First-principles data

bare W(110), reaction SiH(NMe2)3 → Si(NMe2)3* + H* (SiH(NMe2)3 = tris(dimethylamino)silane) at a full inhibitor layer of butanethiol (bound by BuSH → C4H9S* + ½ H2; 6.1 per nm²), 1.48 nm² cell | rev-vdW-DF2//r2SCAN+rVV10 (remark: not checked against measurements; from a constrained structure, not a true saddle; the inhibitors move aside, over an unknown barrier) | transition-state energy (relative to the separated reactants): 7.71 eV | activation barrier (from the adsorbed state): 8.12 eV
a-HfO$_2$ surface covered with fluorine at 6.7 atoms/nm², reaction Ru(tmm)(CO)3 → Ru(tmm)(CO)2* + CO (Ru(tmm)(CO)3 = tricarbonyl(trimethylenemethane)ruthenium) at a full inhibitor layer of aniline (bound by aniline → aniline*; 3.3 per nm²), less one molecule per cell,, 1.19 nm² cell | r2SCAN+rVV10 (remark: not checked against measurements; one patch of a glass that a learned potential made; the slab has a lower form) | transition-state energy (relative to the separated reactants): 1.22 eV | activation barrier (from the adsorbed state): 1.96 eV | shift of the transition-state energy by the inhibitor (inhibited less uninhibited surface, each at its best site): 0.59 eV | reaction energy (from the separated reactants to the adsorbed products): 0.87 eV | reaction energy (from the separated reactants to the separated products): 1.19 eV
amorphous SiO$_2$ surface bearing 4.1 OH groups per nm², reaction [C4H12NSi]* + RuCpEt(CO)2 → [C4H12NSi]Ru(C5H5)Et(CO)* + CO (RuCpEt(CO)2 = dicarbonyl(cyclopentadienyl)(ethyl)ruthenium) at a full inhibitor layer of bis(dimethylamino)dimethylsilane (bound by SiMe2(NMe2)2 + H* → SiC4H12N* + C2H7N; 2.1 per nm²), less one molecule per cell,, 1.45 nm² cell | r2SCAN+rVV10 (remark: not checked against measurements; an unconfirmed saddle; one patch of a glass that a learned potential made; the reference layer relaxed to a lower form; the slab has a lower form) | transition-state energy (relative to the separated reactants): 1.84 eV | activation barrier (from the adsorbed state): 2.61 eV
bare molybdenum(110), reaction [C6H5N]H* + Mo(MeCp)(CO)2(NO) → [C6H5N]Mo(CO)2(NO)* + MeCpH (Mo(MeCp)(CO)2(NO) = dicarbonyl(methylcyclopentadienyl)(nitrosyl)molybdenum) at a full inhibitor layer of aniline (bound by aniline → C6H6N* + ½ H2; 2.6 per nm²), 1.54 nm² cell | rev-vdW-DF2//r2SCAN+rVV10 (remark: not checked against measurements; from a constrained structure, not a true saddle; the true top may be higher) | transition-state energy (relative to the separated reactants): 2.19 eV | activation barrier (from the adsorbed state): 2.81 eV
amorphous MoO$_3$ with 4.1 × 10¹⁴ OH/cm² (model of Mo native oxide), reaction [C5H4N]H* + Ru(EtCp)2 → [C5H4N]Ru(EtCp)* + EtCpH (Ru(EtCp)2 = bis(ethylcyclopentadienyl)ruthenium) at a full inhibitor layer of pyridine (bound by pyridine → C5H4N* + H*; 2.0 per nm²), less one molecule per cell,, 1.46 nm² cell | HSE06-D3(BJ)//r2SCAN+rVV10 (remark: not checked against measurements; a structure isn't fully relaxed; from a constrained structure, not a true saddle; one patch of a glass that a learned potential made) | transition-state energy (relative to the separated reactants): 2.57 eV | activation barrier (from the adsorbed state): 3.55 eV
bare (100) face of TiN, reaction InMe3 → InMe2* + Me* (InMe3 = trimethylindium) at a full inhibitor layer of butanethiol (bound by BuSH → C4H9S* + ½ H2; 5.6 per nm²), less one molecule per cell,, 1.78 nm² cell | r2SCAN+rVV10 (remark: not checked against measurements; from a constrained structure, not a true saddle; the inhibitors move aside, over an unknown barrier; the reference layer relaxed to a lower form; the top may be a constrained point on the way into the layer) | transition-state energy (relative to the separated reactants): 0.42 eV | shift of the transition-state energy by the inhibitor (inhibited less uninhibited surface, each at its best site): 1.26 eV
bare copper(111), reaction Ru(tmm)(CO)3 → Ru(tmm)(CO)2* + CO* (Ru(tmm)(CO)3 = tricarbonyl(trimethylenemethane)ruthenium) at a full inhibitor layer of butanoic acid (bound by nPrCOOH → C4H7O2* + ½ H2; 6.1 per nm²), 1.48 nm² cell | rev-vdW-DF2//r2SCAN+rVV10 (remark: not checked against measurements; a higher saddle may lie on the way; a surface atom is drawn up, over an unknown barrier; an unconfirmed saddle; the inhibitors move aside, over an unknown barrier) | transition-state energy (relative to the separated reactants): 2.59 eV | activation barrier (from the adsorbed state): 2.92 eV | shift of the transition-state energy by the inhibitor (inhibited less uninhibited surface, each at its best site): 2.64 eV
amorphous Al$_2$O$_3$ surface bearing 7.2 OH groups per nm², reaction [C7H5O2]* + MoCl5 → Cl* + [C7H5O2]MoCl4* at a full inhibitor layer of benzoic acid (bound by PhCOOH + OH* → C7H5O2* + H2O; 4.5 per nm²), 1.11 nm² cell | optB88-vdW//r2SCAN+rVV10 (remark: not checked against measurements; from a constrained structure, not a true saddle; one patch of a glass that a learned potential made; the slab has a lower form) | transition-state energy (relative to the separated reactants): 3.21 eV | activation barrier (from the adsorbed state): 3.89 eV
bare cobalt(0001), reaction [C4H7O]* + Hf(NMe2)4 → NMe2* + [C4H7O]Hf(NMe2)3* (Hf(NMe2)4 = tetrakis(dimethylamido)hafnium) at a full inhibitor layer of butanal (bound by butanal → C4H7O* + ½ H2; 6.1 per nm²), less one molecule per cell,, 1.47 nm² cell | optB88-vdW//r2SCAN+rVV10 (remark: not checked against measurements; from a constrained structure, not a true saddle; the reference layer relaxed to a lower form) | transition-state energy (relative to the separated reactants): 2.95 eV | activation barrier (from the adsorbed state): 3.80 eV
bare ruthenium(0001), reaction Ru(EtCp)2 → C14H17Ru* + H* (by C-H scission; Ru(EtCp)2 = bis(ethylcyclopentadienyl)ruthenium) at a full inhibitor layer of phenol (bound by phenol → C6H5O* + ½ H2; 2.5 per nm²), 1.57 nm² cell | optB88-vdW//r2SCAN+rVV10 (remark: not checked against measurements; the inhibitors move aside, over an unknown barrier) | transition-state energy (relative to the separated reactants): 1.33 eV | activation barrier (from the adsorbed state): 2.44 eV | shift of the transition-state energy by the inhibitor (inhibited less uninhibited surface, each at its best site): 3.00 eV | reaction energy (from the separated reactants to the adsorbed products): 0.63 eV
wurtzite CoO(0001) with 5.7 bridging OH per nm² (a model of native cobalt oxide), reaction MoCl5 → MoCl4* + Cl* at a full inhibitor layer of 3-hexyne (bound by hexyne + H* → C6H11*; 2.8 per nm²), 1.40 nm² cell | optB88-vdW//r2SCAN+rVV10 (remark: not checked against measurements; from a constrained structure, not a true saddle; its electronic state is in doubt; this method nearly closes the oxide's gap) | transition-state energy (relative to the separated reactants): 0.29 eV | shift of the transition-state energy by the inhibitor (inhibited less uninhibited surface, each at its best site): 4.25 eV